| crystal | space group | case | method | result |
|---|---|---|---|---|
| LiZnPS4 | #82 | - | DFT-r2SCAN | strongest infrared line 548 cm-1; strongest infrared line's intensity 968 km/mol; total infrared intensity 2521 km/mol; highest polar longitudinal frequency 585 cm-1 |
| AlSe | #194 | - | r2SCAN and r2SCAN+rVV10 | electronic permittivity 5.90; ionic permittivity 1.73; refractive index 2.43; birefringence 0.319; reflectance below the gap 0.174; electronic polarisability 7.41 Å³ per formula unit |
| Pb2As3O6Br | #11 | at a temperature of 300 K | DFT-r2SCAN | lattice thermal conductivity (a) 0.57 W/(m K); lattice thermal conductivity (b) 1.4 W/(m K); lattice thermal conductivity (c) 0.35 W/(m K) |
| BiMgO(AsO4) | #2 | holes | r2SCAN with spin–orbit coupling | Seebeck coefficient at 900 K (doping 1e+18 per cm³) 760 μV/K; Seebeck coefficient at 900 K (doping 1e+19 per cm³) 561 μV/K; Seebeck coefficient at 900 K (doping 1e+20 per cm³) 363 μV/K; Seebeck coefficient at 900 K (doping 1e+21 per cm³) 166 μV/K |
| ordered Mg0.5Cd0.5Te0.25Se0.75 | #5 | - | r2SCAN+rVV10 | rms displacement along one axis at 0 K (Mg) 0.062 Å; rms displacement along one axis at 0 K (Cd) 0.048 Å; rms displacement along one axis at 0 K (Te) 0.043 Å; rms displacement along one axis at 0 K (Se) 0.047 Å |
| AlC4N2H4Br3 | #15 | - | r2SCAN+rVV10 | rms displacement along one axis at 0 K (Al) 0.054 Å; rms displacement along one axis at 0 K (C) 0.069 Å; rms displacement along one axis at 0 K (N) 0.061 Å; rms displacement along one axis at 0 K (H) 0.141 Å; rms displacement along one axis at 0 K (Br) 0.056 Å |
| Na2PdO3 | #12 | at a temperature of 600 K | DFT-r2SCAN | lattice thermal conductivity (a) 6.7 W/(m K); lattice thermal conductivity (b) 5.7 W/(m K); lattice thermal conductivity (c) 3.5 W/(m K) |
| KAg2PS4 | #121 | - | r2SCAN with spin–orbit coupling | undoped Seebeck coefficient with scattering by density of states (900 K) -812 μV/K |